First-principles data

| Formula | System | Functional | Remark | NQCC C_Q for ¹⁷O [MHz] |
|---|---|---|---|---|
| amorphous InGaZnO4 of low density (5.53 g/cm³) | O atom (bonded to 3 In and 1 Ga at 1.96 to 2.23 Å), defect-free, quenched sample 8 | HSE06 on r2SCAN geometries | such values missed their lab check; a learned potential made the glass | -1.82 |